Crystal, Space group, System, Method, Remark, DOS near EF (about ±0.4 eV) [states/eV per atom]
body-centered cubic Nb, -, "neutral V_Nb center, 32-atom cell", PBEsol, doubtful, 1.226
güggenite (MgCu2O3), -, -, PBEsol, -, 0.347
SrNi2As2, I4/mmm, "neutral Ni vacancy, under +1.2% of biaxial strain in the (001) plane (on the ordered crystal's own axes), 25-atom cell", PBE, -, 0.629
Nb3BC, "Pmc2_1, #26", -, SCAN, -, 0.326